Formula; Space group; Case; Functional; Remark; Result
two-atom system of uncharged Nb and Pt in free space; -; lowest electronic state found, relative to the separate atoms; scalar-relativistic PBE0; "not checked against measurements; lacks spin-orbit coupling, which matters here"; "E_int at R = 1.1 Å 146.6 eV; E_int at R = 1.2 Å 89.58 eV; E_int at R = 1.3 Å 53.92 eV; E_int at R = 1.4 Å 31.41 eV; E_int at R = 1.5 Å 17.31 eV; E_int at R = 1.6 Å 8.487 eV"
polar orthorhombic (Pca21) HfO2 with Be on 9.38% of the cation sites and compensating vacancies on 4.69% of the O sites; -; stress-free, one quasi-random Hf29Be3O61 cell; GGA-PBEsol; "not checked against measurements; the polar phase is strongly distorted; a more distorted form of the stress-free polar phase is lower"; mean high-frequency relative permittivity 4.89
gaseous NbFCl4; -; name: tetrachlorofluoroniobium; ωB97M-V without VV10//ωB97X-D3(BJ); not checked against measurements; electronic contribution to the mean static polarizability 15.3 Å³
SiOCH, modeled as methylated amorphous SiO2 with 2.8 Si-CH3 and 1.4 OH per nm²; -; "reaction C2H3O2* + H2 → AcOH + H* at a full inhibitor layer of acetic acid (bound by AcOH + OH* → C2H3O2* + H2O; 0.7 per nm²), 1.45 nm² cell, gas at 10 Pa"; transition-state theory on HSE06-D3(BJ)//r2SCAN+rVV10; "r2SCAN+rVV10 missed its lab check on layers' densities and losses; one patch of a glass that a learned potential made; the slab may have a lower form"; "log10 of the site-normalized net reaction rate in s⁻¹ at 150 °C, with competing channels neglected -15.0; log10 of the site-normalized net reaction rate in s⁻¹ at 250 °C, with competing channels neglected -11.7; log10 of the site-normalized net reaction rate in s⁻¹ at 350 °C, with competing channels neglected -9.5; log10 of the site-normalized net reaction rate in s⁻¹ at 450 °C, with competing channels neglected -7.9"
gas-phase dissociative electron attachment e⁻ + AuCl(CNMe) → AuCl⁻ + CNMe; -; CNMe: methyl isocyanide; CCSD(T)//ωB97X-D3(BJ); not checked against measurements; 0 K thermochemical limit for the reaction 0.67 eV
SrPt3Al2; P6/mmm; r2SCAN structure; HSE06 + Boltzmann transport with a constant mean free path; not checked against measurements; "orbital magnetoresistance with the field perpendicular to the current (three-axis average, field × mean free path = 100 T nm) 3.0 %; orbital magnetoresistance with the field perpendicular to the current (three-axis average, field × mean free path = 1000 T nm) 64 %; longitudinal Lorentz-force magnetoresistance Δρ/ρ_0 (three-axis mean, B × mean free path = 100 T nm) 1.7 %; longitudinal Lorentz-force magnetoresistance Δρ/ρ_0 (three-axis mean, B × mean free path = 1000 T nm) 26 %"
one Au adatom on 2% biaxially tensile-strained free-standing monolayer 1H-MoS2 with two S vacancies, one on each face, as near as they can be; -; where it lands; r2SCAN+rVV10; this method missed its lab check; distance from the sheet's mid-plane 2.05 Å
gas-phase dissociation MoMeF⁻ → MoF + CH3⁻; -; -; ωB97M-V//ωB97X-D3(BJ); "not checked against measurements; a ground state's spin is unsure"; ΔE_diss(0 K) 3.31 eV